First-principles data

- rhombohedral MoPt4 intermetallic [R-3m, #166]: DFT-PBEsol ΔH_f -0.14 eV per atom
- tetragonal Ba2Zr2S5 (barium zirconium sulfide) [P4/mmm, #123]: DFT (LDA) (remark: doubtful: it includes the strain energy of another functional's geometry) ΔH_f -1.89 eV per atom